Computed values

- unsupported (0001) film of hexagonal (P-3m1) La<sub>2</sub>O<sub>3</sub>, 6 cation layers thick, p(2×2), bare surfaces, 1 Sc_La per 53 Å² cell in the top cation layer, hkl on a = 3.9, b = 3.9, c = 6.1 Å: one-shot HSE06 on r2SCAN+rVV10 orbitals and geometries (remark: not checked against measurements; includes a lasting rearrangement of the host) solution energy (taking up bixbyite Sc2O3 and giving off hexagonal La2O3) 0.744 eV per Sc